DFT results

Crystal & Symmetry & Theory & ΔHf [eV per atom] \\
\hline
RuN3H6OCl3 & P21/c & r²SCAN+rVV10 & -0.6 \\
V2NaO6H & C2/c & r²SCAN & -2.2 \\
AlAuS2 & P2/c & r²SCAN & -0.8 \\
Hf2Rh5AlB2 & P4/mbm & r²SCAN & -0.9 \\
ZrHfBiO6 & Cmm2 & r²SCAN & -2.8 \\
PuFePb2O8 & Cmmm & r²SCAN+U & -1.7 \\
PtY4Te2S & P2/m & r²SCAN+rVV10 & -1.7 \\
CdMgGe2P4 & I-4 & r²SCAN & -0.3 \\
Sn2OF2 & C2/m & r²SCAN+rVV10 & -2.0 \\
Cs4HCl2F & P2/m & r²SCAN+rVV10 & -1.9 \\
ZnCuP4O12 & C2/c & r²SCAN+U & -2.2 \\
BiZnZr6 & Pm-3 & r²SCAN & -0.2 \\
PdSrP & P-6m2 & r²SCAN & -1.1 \\
Pd5SrH8 & P1 & r²SCAN & -0.2 \\
Co2Sr2O5 & C2 & r²SCAN+U & -2.1 \\
MnZrP & P-62m & r²SCAN & -1.1 \\
C18H16N2O & P-1 & r²SCAN+rVV10 & 0.0 \\
In2LaCa3 & Pmc21 & r²SCAN & -0.5 \\
Y3AgGa2 & P4/mmm & r²SCAN & -0.5 \\
Zn2AgPd6 & Fmmm & r²SCAN & -0.3 \\
Ga2MgBa3 & P21/c & r²SCAN & -0.3 \\
Rb3PrBi2S6 & C2/m & r²SCAN+rVV10 & -1.3 \\
ZnCu2Y2 & P4/mbm & r²SCAN & -0.3 \\
UCr2Rb2S6 & C2/m & r²SCAN+rVV10 & -1.4 \\